HfZr2N3 [P-3m1] by PET-OMAD-S (machine-learned potential) (remark: without LO-TO splitting) → highest zone-center phonon 551 cm⁻¹
vanadyl arsenate (VAsO5) [P-1, no. 2] by MACE-MPA-0+D3(BJ) (machine-learned potential) (remark: doubtful: it relaxed to a cell whose proportions differ from the given one's by over 8%; without LO-TO splitting) → highest zone-center phonon 1080 cm⁻¹
As4 I3 P3 [Cm, no. 8] by PBE+D3(BJ) (remark: without LO-TO splitting) → highest zone-center phonon 354 cm⁻¹
Al4 Ge1 O8 [C2/m, no. 12] by SevenNet-0 (machine-learned potential) (remark: without LO-TO splitting) → highest zone-center phonon 842 cm⁻¹
Al6 Hf1 Nb1 [C2/m, no. 12] by GGA-PBE (remark: without LO-TO splitting) → highest zone-center phonon 338 cm⁻¹
TaVN [P4/nmm] by GGA-PBE (remark: without LO-TO splitting) → highest zone-center phonon 536 cm⁻¹
ordered W0.5Mo0.5Si2 [Cmmm, no. 65] by GGA-PBEsol (remark: without LO-TO splitting) → highest zone-center phonon 441 cm⁻¹
ordered InP0.5As0.25Sb0.25 [Cm, no. 8] by GGA-PBEsol (remark: without LO-TO splitting) → highest zone-center phonon 303 cm⁻¹
ordered Ta0.2Nb0.8N [I4/m, no. 87] by GGA-PBEsol (remark: without LO-TO splitting) → highest zone-center phonon 644 cm⁻¹
Ge3C [P3m1] by PET-OMat-S (machine-learned potential) (remark: without LO-TO splitting) → highest zone-center phonon 572 cm⁻¹
Ni1 Ru1 Si2 [P21, no. 4] by PET-OMat-S (machine-learned potential) (remark: without LO-TO splitting) → highest zone-center phonon 431 cm⁻¹
Al8 Nb3 [C2/m, no. 12] by GGA-PBE (remark: without LO-TO splitting) → highest zone-center phonon 344 cm⁻¹